DFT results

[DFT-PBEsol] cubic trinickel aluminide in Pm-3m, randomly located nickel vacancy defects (V_Ni), defect concentration 8% on the Ni sublattice, 5.8 per 100 sites overall, FM starting configuration: minimum interatomic distance r_min for Al-Al pairs = 3.27 angstrom, minimum interatomic distance r_min for Al-Ni pairs = 2.39 angstrom, minimum interatomic distance r_min for Ni-Ni pairs = 2.40 angstrom